First-principles data

When rock-salt hafnium(III) nitride is calculated with revTPSS (remark: doubtful), the relative energy E_rel (reference: P63/mmc structure) is -30.34 meV per atom. When alpha-elemental nitrogen [Pa-3] is calculated with CHGNet 0.3.0 (machine-learned potential) (remark: doubtful: it includes the strain energy of another functional's geometry), the relative energy E_rel (reference: P63/mmc structure) is 6.35 meV per atom. We ran r2SCAN+SOC on hexagonal indium(II) selenide (InSe) [P63/mmc] (started as wurtzite) (remark: doubtful: it includes the strain energy of another functional's geometry) and found that its relative energy E_rel (reference: P63/mmc structure) is 232.9 meV per atom.